crystal & symmetry & method & ΔE$_{f}$ [eV/atom] \\
\hline
RbYSnBr6 & P312 & r2SCAN & -1.8 \\
ordered Hf$_{0.5}$Zr$_{0.25}$Ti$_{0.25}$O$_{2}$ & Cmm2 & r2SCAN+D3(BJ)-ATM & -3.6 \\